First-principles data

According to SG4, a (11-20)-oriented surface of Ca2LaZn2Ga2 in R-3m, No. 166 (11.1 Å film) (remark: doubtful: the cells may differ in a second way, such as a distortion that only some of them made, so their differences needn't come from the stated change) has a DOS near EF (about ±0.2 eV) of 0.711 states/eV per atom.